Simulation summary

r²SCAN predicts that AgSb2 (space group No. 164) has a ρλ along the c-axis of 12.36 10⁻¹⁶ Ω m². r²SCAN gives Cu2V3 (space group No. 139) a ρλ along the c-axis of 18.33 10⁻¹⁶ Ω m². r²SCAN predicts that Al5Ru (space group No. 123) has a ρλ along the c-axis of 16.37 10⁻¹⁶ Ω m². r²SCAN+D3(BJ) gives rutile IrO2 a ρλ along the c-axis of 16.02 10⁻¹⁶ Ω m². GGA-PBEsol gives AuNbBaAs2 (space group No. 119) (cell parameters taken from BaNbNiAs2) a ρλ along the c-axis of 27.87 10⁻¹⁶ Ω m². r²SCAN gives CuRh2Mg3 (space group No. 123) a ρλ along the c-axis of 12.13 10⁻¹⁶ Ω m². r²SCAN gives NbRuCu (space group P63/mmc) a ρλ along the c-axis of 11.46 10⁻¹⁶ Ω m². r²SCAN predicts that Mo3NbTa (space group No. 107) (remark: doubtful) has a ρλ along the c-axis of 9.802 10⁻¹⁶ Ω m².